Computed values

Li2SbVO6 (space group R-3)
functional: PET-MAD-S 1.6 (machine-learned potential)
lowest q = 0 optical phonon frequency ν_opt (minus sign if imaginary): 150.3 cm-1

Zn2MgWO6 (space group I4/m)
functional: GGA-PBE
lowest q = 0 optical phonon frequency ν_opt (minus sign if imaginary): -256.1 cm-1
direction-averaged optical dielectric constant: 5.946
zero-frequency electronic refractive index (directional average): 2.438

Zn2PBr (space group P-6m2)
functional: LDA
lowest q = 0 optical phonon frequency ν_opt (minus sign if imaginary): -131.8 cm-1

CaCuOS (space group Pmmm)
functional: LDA
lowest q = 0 optical phonon frequency ν_opt (minus sign if imaginary): -162.8 cm-1

CdIn2 (space group Fm-3m)
functional: SevenNet-0 (machine-learned potential)
lowest q = 0 optical phonon frequency ν_opt (minus sign if imaginary): 72.06 cm-1

Si2GeSn (space group P3m1), +1.5% biaxial strain in the (0001) plane
functional: r²SCAN
lowest q = 0 optical phonon frequency ν_opt (minus sign if imaginary): 62.09 cm-1

TaWN2 (space group Pmm2)
functional: r²SCAN
lowest q = 0 optical phonon frequency ν_opt (minus sign if imaginary): 140.4 cm-1

Na2SrSiS4 (space group I-42m)
functional: PET-MAD-S 1.6 (machine-learned potential)
lowest q = 0 optical phonon frequency ν_opt (minus sign if imaginary): 59.26 cm-1

WMo3S8 (space group P-6m2)
functional: GFN1-xTB (tight binding)
remark: doubtful: it relaxed to a cell whose proportions differ from the given one's by over 8%
lowest q = 0 optical phonon frequency ν_opt (minus sign if imaginary): 13.78 cm-1

LuGaAl2S6 (space group R3)
functional: PET-MAD-S 1.6 (machine-learned potential)
lowest q = 0 optical phonon frequency ν_opt (minus sign if imaginary): 91.22 cm-1

IrCuAl (space group P3m1), at 9 GPa
functional: MACE-MPA-0 (machine-learned potential)
lowest q = 0 optical phonon frequency ν_opt (minus sign if imaginary): 97.03 cm-1

CdCoO2 (space group P4/mmm)
functional: PET-OMat-S (machine-learned potential)
remark: not the ground state
lowest q = 0 optical phonon frequency ν_opt (minus sign if imaginary): -103.2 cm-1

Li2TiWO6 (space group R3)
functional: PET-OMAD-S (machine-learned potential)
lowest q = 0 optical phonon frequency ν_opt (minus sign if imaginary): 159.0 cm-1

cristobalite-type BAsO4
functional: GGA-PBEsol
lowest q = 0 optical phonon frequency ν_opt (minus sign if imaginary): 203.3 cm-1
direction-averaged optical dielectric constant: 3.095
zero-frequency electronic refractive index (directional average): 1.759
refractive index difference ne − no: 0.024
expt.: refractive index 1.68 (tetragonal, at 589 nm)

Sc3Y2GaN6 (space group R3), on the lattice of Sc3In2GaN6
functional: GGA-PBE
lowest q = 0 optical phonon frequency ν_opt (minus sign if imaginary): 116.2 cm-1
direction-averaged optical dielectric constant: 6.474
zero-frequency electronic refractive index (directional average): 2.544
refractive index difference ne − no: 0.078

SrZrO3 (space group Imma)
functional: GGA-PBEsol
lowest q = 0 optical phonon frequency ν_opt (minus sign if imaginary): 69.64 cm-1
direction-averaged optical dielectric constant: 4.666
zero-frequency electronic refractive index (directional average): 2.160

B4P2AsSb (space group Pmm2), uniaxial strain ε = +2% along [001]
functional: r²SCAN
lowest q = 0 optical phonon frequency ν_opt (minus sign if imaginary): 139.8 cm-1

CoPt2NiAl4 (space group Pm)
functional: MACE-MPA-0 (machine-learned potential)
lowest q = 0 optical phonon frequency ν_opt (minus sign if imaginary): 76.58 cm-1

LaNbO4 (space group P-4m2)
functional: SevenNet-0 (machine-learned potential)
lowest q = 0 optical phonon frequency ν_opt (minus sign if imaginary): -186.3 cm-1

Sb2Te3 (space group R-3m), pressurized to 4 GPa
functional: PET-MAD-S 1.6+D3(BJ) (machine-learned potential)
lowest q = 0 optical phonon frequency ν_opt (minus sign if imaginary): 61.03 cm-1

CdCuAl2 (space group P-3m1)
functional: PET-MAD-S 1.6 (machine-learned potential)
lowest q = 0 optical phonon frequency ν_opt (minus sign if imaginary): 47.43 cm-1

B20 CoGe (space group P213), at 4 GPa
functional: LDA
lowest q = 0 optical phonon frequency ν_opt (minus sign if imaginary): 150.4 cm-1

R8 Si (space group R-3), +1% (0001) biaxial strain
functional: SCC-DFTB (tight binding)
lowest q = 0 optical phonon frequency ν_opt (minus sign if imaginary): 137.3 cm-1

ordered In0.25Ga0.75Se (space group P3m1), uniaxial strain ε = -1.2% along [11-20]
functional: PBE+D3(BJ)
lowest q = 0 optical phonon frequency ν_opt (minus sign if imaginary): 19.62 cm-1